DFT results

According to r2SCAN+U, Rb₂VF₆ (Immm) has an a-axis hole mass mh,a of 24 mₑ.
At the r2SCAN+rVV10 level, Rb₄OIBr (Cmcm) shows an a-axis hole mass mh,a of 0.97 mₑ and an effective hole mass along the crystallographic c axis of 1.0 mₑ.
At the r2SCAN+rVV10 level, C₁₁H₁₅NO (P1̄) shows a hole effective mass at 5° from [101] of 5.4 mₑ, a valence-band hole effective mass at an angle of 32° to the reciprocal axis a* of 11 mₑ and a hole effective mass mh* at 7° from the b* axis of 28 mₑ.
At the r2SCAN+rVV10 level, Rb₃LaCl₆ (R3̄) shows an ab-plane hole mass of 12 mₑ and an effective hole mass along the crystallographic c axis of 17 mₑ.
At the r2SCAN+rVV10 level, RbGa₃Br₈ (C2/m) shows a b-axis hole effective mass of 2.4 mₑ, a valence-band hole effective mass at an angle of 20° to the reciprocal axis a* of 4.4 mₑ and a hole mass 20° off the c-axis of 16 mₑ.
At the r2SCAN+U level, beta-Na₂MnP₂O₇ shows a hole mass 7° off the a-axis of 46 mₑ.
According to r2SCAN, KCd₂IO₆ (R3) has an ab-plane hole mass of 14 mₑ and an effective hole mass along the crystallographic c axis of 16 mₑ.
According to r2SCAN+rVV10, ZrTeS2 (P21/m) has a b-axis hole effective mass of 0.17 mₑ, a hole mass 2° off the c-axis of 1.4 mₑ and a valence-band hole effective mass at an angle of 2° to the reciprocal axis a* of 4.8 mₑ.